Task: estimate the HSE06 result for interstitial C near the interface between nitrided SiO$_2$ and the polar faces of 4H-SiC (0.6 Å into the amorphous SiO2 from interface 2, the C face, (000-1), of 4H-SiC against nitrided SiO2, bonded to 1 N + 1 O + 1 Si at charge +2, bonded to 1 N + 1 O + 2 Si at charge -2) (remark: one site in one model; includes a wider rearrangement of the stack; its depth differs with its charge; this method missed its lab check).
Answer: defect effective U parameter centered on charge state +1 -0.84 eV and defect effective U parameter centered on charge state 0 3.55 eV

Q: What does r2SCAN give for an As vacancy with added N near the interface of Al$_2$O$_3$ on GaAs(001) terminated by Ga (1.7 Å into the GaAs from interface 1, the upper cation-terminated (001) face of GaAs against Al2O3) (remark: one site in one model; one charge is only metastable; the same calculation in HSE06 missed its lab check)?
A: The (0/-1) charge transition level above the VBM of GaAs is 0.94 eV.

Q: What does HSE06 give for an O vacancy near the HfO$_2$/Ga-terminated GaAs(001) interface (3.5 Å into the amorphous HfO2 from interface 2, the lower cation-terminated (001) face of GaAs against HfO2, at a site bonded to 2 Hf, Fermi level at the VBM of GaAs, against O2 molecules) (remark: one site in one model; not checked against measurements)?
A: The formation energy of the +1 charge state is 4.26 eV and the formation energy of the 0 charge state is 6.29 eV.

Task: estimate the r²SCAN on HSE06 geometries result for the V$_{Al}$-Mg$_{Al}$ complex in aluminium nitride (AlN) (charge 0, spin 1, about Cs symmetry, nucleus: Al with 4 N at 1.87 to 1.88 Å, 5.11 Å from the atom with the most spin, mean of 2 alike) (remark: the ground state is unsure; may be spin-contaminated).
Answer: ²⁷Al C$_Q$ 2.70 MHz and Voronoi spin population of the atom -0.001 electrons

Q: What does PBEsol on r²SCAN geometries give for Be on Ta's site in amorphous Cu50Ta50 (mean over sites) (remark: not checked against measurements; a learned potential made the glass; only 2 sites gave a value)?
A: The E$_f$ of the substitutional defect relative to bulk Be and bulk Ta is 0.54 eV.

Task: estimate the r2SCAN result for C migration by the interstitial mechanism in ZrSiO4 in I41/amd (path: the lowest for long-range travel along one line, charge -2) (remark: not checked against measurements).
Answer: E$_{mig}$ 1.59 eV

Q: What does PBEsol on r²SCAN geometries give for an interstitial Ir atom in amorphous hydrogenated silicon carbonitride, a-SiCN:H, containing 21 at.% H (charge +3, Fermi level at mid-gap, mean over cells' lowest sites) (remark: not checked against measurements; the glass is a bond-switching model; the guest binds to a flaw of the glass in some cells)?
A: The dissolution energy relative to bulk Ir is 3.00 eV and the solution energy relative to a free iridium atom is -5.38 eV.

Q: What does DD-RSH-CAM give for Sc on Ge's site in α-quartz GeO2 in P3121 (remark: this method missed its lab check on levels)?
A: The ZPL energy for electron capture by the 0 charge state is 4.83 eV, the d$_{FC}$ (electron capture, initial charge state 0) is 1.62 eV, the mean energy of the phonons coupled to electron capture by a center of charge 0 is 63 meV, the lower bound to the Huang-Rhys S factor for electron capture at a centre in charge state 0 is 25.9, the classical barrier for nonradiative electron capture in the 0 charge state is 1.59 eV and the vertical emission energy for radiative electron capture by the 0 state is 3.21 eV.

Task: estimate the r²SCAN ΔSCF on r²SCAN+rVV10 geometries result for an F atom (in F4W; bonded to W, and to Ta of the surface; one of 3 alike) of reacted WF6 (split into F4W (on Ta) and 2 × F (on Ta)) on clean Ta(110) surface (coverage 0.81 per nm²) (remark: not checked against measurements; other products may be lower).
Answer: F 1s BE shift (after adding the work function of the surface without adsorbates, reference: F attached to W in WF$_6$ vapor) -3.21 eV, F 1s BE shift, initial-state part (adsorbate-free surface WF added, reference: F bonded to W in gas-phase WF$_6$) -0.36 eV and F 1s BE shift due to final-state effects, referenced to F bound to W in WF$_6$ vapor (WF of the adsorbate-free surface added to the BE) -2.85 eV

Task: estimate the rev-vdW-DF2 result for the band of the symmetric B-F stretch of F bonded to B (one mode per cell) at the reacting site before the step F* + BF2* → BF3 (earlier: BF3 dissociates at its bond to F) on clean Rh(111) surface (1.0 nm² cell) (remark: not checked against measurements).
Answer: absolute IR intensity A per cell (E-field perpendicular to the surface) 130 km/mol

Task: estimate the RPBE result for a chlorine adatom on magnesium (0001) (remark: not checked against measurements).
Answer: E$_{ad}$, free-atom reference (negative for exothermic adsorption) -3.798 eV

Task: estimate the LAK on r²SCAN geometries result for a Ga atom (bonded to 5 O at 1.87 to 2.04 Å) (the higher in coupling of 2 such) in amorphous Ga-Zn oxide (Ga:Zn = 5:1) (defect-free, quenched sample 7) (remark: such values missed their lab check; a learned potential made the glass).
Answer: ⁷¹Ga quadrupole coupling constant (C_Q) 7.6 MHz

Task: estimate the r²SCAN on r²SCAN+rVV10 geometries result for the reaction B-C + CH3OH → B-OCH3 + H-C of one molecule with one B-C bond in amorphous SiBCN (hydrogen content 8 at.%, cell composition Si$_{28}$B$_{24}$N$_{54}$C$_8$H$_{10}$) (at one 1.65 Å bond picked for a low transition state, with the attacked B bonded to 2 N and 1 C, and the leaving C to 3 B and 1 Si at angles of 103°, 113° and 117° to the bond) (remark: not checked against measurements; the glass is a bond-switching model; this glass's gap and easiest reactions may be those of defects).
Answer: relative energy ΔE of the reactant complex (free gas + empty glass = 0) -0.28 eV

Task: estimate the r²SCAN + T-matrix and Boltzmann transport result for Sb on Be's site in wurtzite BeO in P63mc (charge +3, no free-carrier scattering, 1e20 defects/cm³) (remark: this method missed its lab check on dopants that give free carriers; its structure depends on the supercell's size).
Answer: mean phonon-defect scattering rate at 3 THz (mass perturbation only) 26 ns⁻¹, mean phonon-defect scattering rate at 4 THz (mass perturbation only) 430 ns⁻¹, mean phonon-defect scattering rate at 6 THz (mass perturbation only) 130 ns⁻¹, mean phonon-defect scattering rate at 8 THz (mass perturbation only) 56 ns⁻¹, mean phonon-defect scattering rate at 12 THz (mass perturbation only) 48 ns⁻¹ and mean phonon-defect scattering rate at 16 THz (mass perturbation only) 58 ns⁻¹

Q: What does r²SCAN+rVV10 give for a single Fe adatom on Ti(0001) (remark: this method missed its lab check on barriers; functionals disagree on its spin)?
A: The lowest hopping diffusion barrier is 0.095 eV.

Task: estimate the BEEF-vdW on rev-vdW-DF2 geometries result for an ordered monolayer of the thiol C7H8S (R-SH → RS* + ½ H2, R = benzyl) on bare Pt(111) surface (remark: not checked against measurements; a small difference, which magnifies errors).
Answer: grafting energy per additional molecule between grafting densities of 3.75 and 4.28 nm⁻² (negative = favourable) -0.2 eV and grafting energy per additional molecule between grafting densities of 4.28 and 5.00 nm⁻² (negative = favourable) -1.0 eV